Simulation summary

Task: estimate the AM05 result for hexagonal SrNiO3 [P63/mmc] (+2.4% biaxial strain in the (11-20) plane, other dimensions held).
Answer: computed Eg 0.89 eV

Q: What does r²SCAN give for Au₂CuSb (gold copper antimonide) [P4/mmm] (in the unit cell of Au₂CuBi)?
A: The computed Eg is 0.00 eV.

Task: estimate the HSE06 result for ZnPbTi₄N₂ (zinc lead titanium nitride) [P-6m2] (+1.6% biaxial strain in (0001), no Poisson relaxation).
Answer: computed Eg 0.00 eV

Task: estimate the DD-PBE0 result for Mg₃Al₂P₄ (magnesium aluminum phosphide) [C2/c] (6 GPa).
Answer: computed Eg 1.73 eV

Task: estimate the evGW0@PBEsol result for AuCl₃ (gold chloride) [P2₁/c] (8 GPa).
Answer: computed Eg 2.52 eV

Q: What does r²SCAN give for B3Al4As6P [Imm2]?
A: The computed Eg is 0.59 eV.

Task: estimate the HSE06 result for Ge₂SnTiO₆ [Fm-3m].
Answer: computed Eg 3.10 eV

Q: What does HSE06 give for Ba3Ti2O7 [Imm2] (-3% biaxial strain in the (010) plane, other dimensions held)?
A: The computed Eg is 3.47 eV.

Q: What does PBEsol give for the Ir-Au compound IrAu₇ [Fm-3m]?
A: The computed Eg is 0.00 eV.

Task: estimate the r2SCAN-L result for CoB (cobalt boride) [Pnma] (+3% shear, axes [100] and [010]).
Answer: computed Eg 0.00 eV
As measured, unstrained CoB (Pnma) has a band gap of 0 eV (a metal, no gap).

Q: What does rev-vdW-DF2 give for the Cu-Pd-Ni compound Cu₅PdNi₂ [I4/mmm]?
A: The computed Eg is 0.00 eV.

Task: estimate the vdW-DF-C09 result for SrMnWO₆ (strontium manganese tungsten oxide) [P312].
Answer: computed Eg 1.51 eV

Task: estimate the r²SCAN result for Pt4GeTe5 [R-3m].
Answer: computed Eg 0.00 eV

Q: What does HSE06 give for AgCuZnGeTe4 [I-4] (remark: doubtful)?
A: The computed Eg is 0.36 eV.

Q: What does HISS+SOC give for HfZr₅N₆ (hafnium zirconium nitride) [P-62m]?
A: The computed Eg is 0.00 eV.

Q: What does rev-vdW-DF2 give for Sb₂Si₃S₉ [P6₃/m]?
A: The computed Eg is 1.88 eV.

Q: What does r²SCAN give for CdBe₄Se₂Te₃ [R3m]?
A: The computed Eg is 2.35 eV.

Task: estimate the B3LYP result for InN [F-43m].
Answer: computed Eg 0.80 eV
As measured, it has a band gap of 0.61 eV (zincblende, direct).

Q: What does r²SCAN give for RuIrO₄ (ruthenium iridium oxide) [Pmn2₁] (+2.4% biaxial strain in (001), no Poisson relaxation)?
A: The computed Eg is 0.00 eV.

Q: What does PBEsol give for the Cr-Pt compound CrPt₃ [I4/mmm] (nonmagnetic calculation)?
A: The computed Eg is 0.00 eV.

Q: What does HSE06 give for the Ti-Ta-W compound Ti₂TaW₆ [C2/m]?
A: The computed Eg is 0.00 eV.

Task: estimate the HSE06 result for PdTe [Fm-3m].
Answer: computed Eg 0.00 eV
When PdTe (NiAs type, P63/mmc) is measured, the band gap is 0 eV (a metal, no gap).

Task: estimate the HSE06 result for the Cr-Pt-Zn compound CrPt₁₂Zn₃ [P4/mmm] ((001) in-plane biaxial strain of -1%).
Answer: computed Eg 0.00 eV

Q: What does LDA give for C₁₀H₁₂N₂ [Cc] (2 GPa)?
A: The computed Eg is 2.38 eV.

Q: What does AM05 give for Al₂In₃As₂Sb₃ [Cm] (remark: doubtful: the gap is so narrow that the bands may be crossed or inverted)?
A: The computed Eg is 0.13 eV.

Task: estimate the B3PW91 result for Hf₂SnSe₆ (hafnium tin selenide) [C2/m] (+3.6% shear, axes [010] and [100]).
Answer: computed Eg 1.25 eV

Q: What does r²SCAN give for Mg₂Ta₂O₇ (magnesium tantalum oxide) [C2/m]?
A: The computed Eg is 4.37 eV.

Task: estimate the WC result for the Pt-Cu-Al compound Pt₄CuAl₃ [P2/m] (in the unit cell of Ag₄CuAl₃).
Answer: computed Eg 0.00 eV

Q: What does PBEsol+DMFT give for KMnVF₆ (potassium manganese vanadium fluoride) [P312]?
A: The computed Eg is 3.28 eV.

Q: What does AM05 give for the Ta-Pt compound TaPt₅ [P-62m]?
A: The computed Eg is 0.00 eV.

Q: What does r²SCAN give for Lu3ScGe4 [Cm] (+2% biaxial strain in the (010) plane)?
A: The computed Eg is 0.00 eV.

Q: What does HSE06 give for the Mo-Ru-Ni compound Mo₅Ru₃Ni₂ [Cm] (5 GPa)?
A: The computed Eg is 0.00 eV.